First-principles data

## germanium, Au at a substitutional site, at the measured lattice, charge 0, spin 1/2, about Cs symmetry, nucleus: Ge with 4 Ge at 2.45 Å, 4.0 Å from the atom with the most spin, mean of 2 alike
hybrid DFT (HSE06) results
remark: sensitive to the k-mesh; rough, as it's sensitive to the k-mesh; the isotropic part lacks core polarization
isotropic ⁷³Ge hyperfine coupling a: -6.62 MHz
axial ⁷³Ge hyperfine coupling b (A∥ = a + 2b): -2.21 MHz